Calculated properties

[optB88-vdW//rev-vdW-DF2] the reaction cyclo[C(CH2CH3)CHCH(O)CHCHCH]* → cyclo[C(CHCH3)CHCH(O)CHCHCH]* + H* on Mo(111) (remark: not checked against measurements): reaction energy (each species adsorbed separately) = -0.47 eV